Simulation summary

amorphous indium-gallium oxide (1:1 In:Ga), O atom (bonded to 2 In and 1 Ga; to 3 In and 1 Ga without the defect; 2.44 Å from the defect) at an O vacancy (charge +2; the missing O was bonded to 4 In; nearest metals In at 2.1 Å, In at 2.2 Å, In at 2.5 Å, In at 2.7 Å and Ga at 3.7 Å) by r2SCAN (remark: such values missed their lab check; a learned potential made the glass; the sign means little, as η is near 1) => quadrupole coupling C_Q of ¹⁷O -4.44 MHz, field-gradient asymmetry η 0.99
gas-phase dissociative ionization e⁻ + NtBu → (CH3)2CN⁺ (rearranged) + CH3 + 2 e⁻, parent molecule: tert-butylnitrene by ωB97M-V//ωB97X-D3(BJ) (remark: not checked against measurements) => thermochemical threshold energy at 0 K 6.96 eV
surface reaction MoO(OH)Br2* + H* → MoOBr2* + H2O* on the Si-terminated (112) surface of tetragonal MoSi2 by harmonic transition-state theory on optB88-vdW//rev-vdW-DF2 (remark: the same calculation in rev-vdW-DF2 missed its lab check on barriers; the surface itself rearranges; only an estimate, as no saddle converged; further bonds break past the saddle) => log10 of the forward rate constant in s⁻¹ (200 °C, per site at unit coverages) 3.6, log10 of the forward rate constant in s⁻¹ (300 °C, per site at unit coverages) 5.4, log10 of the forward rate constant in s⁻¹ (400 °C, per site at unit coverages) 6.6, log10 of the backward rate constant in s⁻¹ (300 °C, per site at unit coverages) 12.2
PH3 on fluorinated wurtzite ZnO(10-10) with 11.9 F/nm², molecular adsorption, coverage 0.75 nm⁻² by r2SCAN+rVV10 (remark: the surface is metastable, as it has a lower form; a bond of the surface opens) => deformation energy of the surface 0.86 eV, deformation energy of the adsorbate 0.13 eV, interaction energy of the deformed adsorbate and surface -1.82 eV, nonlocal dispersion term of the adsorption energy -0.11 eV, zero-point energy change on adsorption 0.09 eV, highest harmonic wavenumber of the adsorbate 2506 cm-1